First-principles data

formula; functional; mh* (harmonic average over directions) [m0]
ilmenite-type MgGeO3; WC; 1.960